CuI (space group P-3m1), (0001) surface by HSE06, with the vacuum from r2SCAN+rVV10 -> ionisation energy by HSE06 5.42 eV, electron affinity by HSE06 at the most stable face 2.46 eV [observed: CuI (F-43m): ionisation energy = 5.2 eV, electron affinity = 3 eV]
10-nm-thick Sr-doped Ga25In11N36 by VASP (HSE06 on PBE+U geometries) -> level above the valence edge 0.8286 eV, barrier to electron capture 0.402 eV, log10 of the SRH lifetime -5.00 s, internal quantum efficiency at 1000 A/cm² 52.6 %
beta-Li3TaO4, H_i by the study of a defect in HSE06 (on r2SCAN+rVV10's structures) -> interstitial hydrogen's donor level below the conduction-band bottom, by HSE06 1.44 eV, defect's acceptor level by HSE06, above the valence-band top 4.76 eV, defect's deepest level by HSE06, from the nearer band edge 1.44 eV
half-Heusler TaIrGe (110) by HSE06, with the vacuum from r2SCAN+rVV10 -> ionisation energy by HSE06 4.94 eV, electron affinity by HSE06 3.32 eV
EuCuSF (space group P4/nmm) by r2SCAN (remark: the magnetic order is undecided) -> net moment 1.75 μB per atom
SrBr2·2H2O (space group C2/c) by DD-r2SCANH with spin-orbit coupling -> excess of the least direct gap over the band gap by DD-r2SCANH 0.00 eV
CdSc2S4 (space group Fd-3m) by r2SCAN+rVV10 -> volume 22.1 Å³ per atom
ZrGaSb (space group Cmcm) by r2SCAN -> density 7.31 g/cm³, cohesive energy 4.13 eV/atom, states at Fermi level 0.439 per eV per atom